Simulation summary

Q: What does LAK on r2SCAN geometries give for an O atom (bonded to 3 In and 1 Zn; 2.96 Å from the defect) at an O vacancy holding two H (charge +2; as one H on metal and a hydroxyl; the missing O was bonded to 2 In and 1 Ga; nearest metals Ga at 1.8 Å, In at 2.4 Å, Zn at 2.9 Å, In at 3.0 Å and In at 3.7 Å) in InGaZnO₄ quenched into the amorphous state at 270 K ps⁻¹ (remark: such values missed their lab check; a learned potential made the glass)?
A: The ¹⁷O C_Q is 2.10 MHz.

Task: estimate the HSE06 on r2SCAN geometries result for an O atom (neighbours Ga at 1.95 Å (which has 4 O), Zn at 2.09 Å (4 O), In at 2.13 Å (5 O), In at 2.28 Å (6 O); 2.47 Å from the defect) at an O vacancy (charge +2; the missing O was bonded to 3 In; nearest metals In at 2.2 Å, In at 2.9 Å, In at 3.0 Å, Zn at 3.1 Å and Ga at 3.6 Å) in amorphous In-Ga-Zn-O (In:Ga:Zn = 2:1:2) (remark: such values missed their lab check; a learned potential made the glass).
Answer: ¹⁷O C_Q 2.60 MHz and quadrupole asymmetry parameter η 0.88

Task: estimate the LAK on r2SCAN geometries result for an O atom (bonded to 1 In and 2 Zn; to 1 In and 3 Zn without the defect; 3.71 Å from the defect) at interstitial H (charge -1; as a hydroxyl; nearest metals Ga at 2.5 Å, In at 2.5 Å, In at 2.6 Å, In at 2.7 Å and Zn at 2.8 Å) in amorphous In-Ga-Zn oxide (In:Ga:Zn = 1:1:4) (remark: such values missed their lab check; a learned potential made the glass; it may ionize in a larger cell; metals trap two of the electrons, and in HSE06 such forms are almost never as stable as charge +1; includes a lasting rearrangement of the glass).
Answer: ¹⁷O C_Q 2.83 MHz

Task: estimate the r2SCAN with semicore states result for an O atom (bonded to 3 In and 1 Zn at 1.98 to 2.44 Å) in amorphous In-Ga-Zn-O (In:Ga:Zn = 3:1:1) (defect-free, quenched sample 3) (remark: such values missed their lab check; a learned potential made the glass).
Answer: ¹⁷O C_Q 1.74 MHz

Task: estimate the r²SCAN result for an O atom (bonded to 4 In; 2.74 Å from the defect) at an O vacancy holding one H (charge -1; as H on metal; the missing O was bonded to 4 In; nearest metals In at 1.8 Å, In at 2.0 Å, In at 2.6 Å, In at 2.8 Å and In at 3.4 Å) in amorphous In-Ga-Zn-O (In:Ga:Zn = 4:1:1) (remark: such values missed their lab check; a learned potential made the glass; it may ionize in a larger cell; metals trap two of the electrons, and in HSE06 such forms are almost never as stable as charge +1).
Answer: ¹⁷O C_Q -3.51 MHz and quadrupole asymmetry parameter η 0.69

Q: What does LAK on r2SCAN geometries give for an O atom (bonded to 1 In and 3 Zn; 2.58 Å from the defect) at an O vacancy holding two H (charge 0; as two H on metals; the missing O was bonded to 2 In and 2 Zn; nearest metals Zn at 2.1 Å, Zn at 2.2 Å, In at 2.2 Å, In at 2.5 Å and Zn at 3.5 Å) in amorphous In-Ga-Zn-O (In:Ga:Zn = 1:1:2) (remark: such values missed their lab check; a learned potential made the glass)?
A: The ¹⁷O C_Q is 0.77 MHz.